Simulation summary

Q: What does CHGNet 0.3.0 (machine-learned potential) give for NiPtO3 [R-3]?
A: The shear modulus (VRH average) is 38.04 GPa, the isotropic Young's modulus in the Voigt–Reuss–Hill (VRH) scheme is 105.0 GPa, the νH is 0.379, the polycrystalline longitudinal sound velocity is 4.628 km/s, the polycrystalline transverse sound velocity is 2.041 km/s and the Debye temperature (elastic) is 308.7 K.

Task: estimate the PET-OMat-S (machine-learned potential) result for La2RuTe [R-3m, rhombohedral].
Answer: shear modulus (VRH average) 24.15 GPa, isotropic Young's modulus in the Voigt–Reuss–Hill (VRH) scheme 63.71 GPa, C11 89.37 GPa, C12 37.47 GPa, C13 47.59 GPa and C33 84.48 GPa

Q: What does PET-OMat-S (machine-learned potential) give for TiMoCAs [P-6m2, hexagonal]?
A: The shear modulus (VRH average) is 109.5 GPa, the isotropic Young's modulus in the Voigt–Reuss–Hill (VRH) scheme is 276.7 GPa, the C11 is 312.4 GPa, the C12 is 127.7 GPa, the C13 is 138.8 GPa and the C33 is 322.9 GPa.

Task: estimate the PBEsol result for MgCo3Mn6O16 [P3m1, trigonal] (remark: not the ground state).
Answer: shear modulus (VRH average) 67.76 GPa, isotropic Young's modulus in the Voigt–Reuss–Hill (VRH) scheme 179.8 GPa, ω_max(Γ) of the simulation cell 691.0 cm-1, max. atomic spin moment ms 2.517 μB, νH 0.327 and polycrystalline longitudinal sound velocity 7.212 km/s

Task: estimate the PET-OMat-S (machine-learned potential) result for MgScZnGa [Pmmm, orthorhombic].
Answer: shear modulus (VRH average) 42.54 GPa, isotropic Young's modulus in the Voigt–Reuss–Hill (VRH) scheme 104.7 GPa, νH 0.230, polycrystalline longitudinal sound velocity 5.137 km/s, polycrystalline transverse sound velocity 3.042 km/s and Debye temperature (elastic) 379.6 K

Q: What does PET-OMat-S (machine-learned potential) give for SrIrZn [P-6m2]?
A: The shear modulus (VRH average) is 24.24 GPa, the isotropic Young's modulus in the Voigt–Reuss–Hill (VRH) scheme is 64.66 GPa, the C11 is 124.6 GPa, the C12 is 85.34 GPa, the C13 is 33.81 GPa and the C33 is 74.65 GPa.

Q: What does MACE-MPA-0 (machine-learned potential) give for TiIn6 [Fm-3m]?
A: The shear modulus (VRH average) is 19.87 GPa, the isotropic Young's modulus in the Voigt–Reuss–Hill (VRH) scheme is 52.45 GPa, the C11 is 72.69 GPa, the C12 is 36.41 GPa, the C44 is 21.12 GPa and the νH is 0.320.

Task: estimate the PBEsol result for VRhSn [F-43m].
Answer: shear modulus (VRH average) 49.05 GPa, isotropic Young's modulus in the Voigt–Reuss–Hill (VRH) scheme 133.9 GPa, C11 231.6 GPa, C12 131.2 GPa and C44 48.31 GPa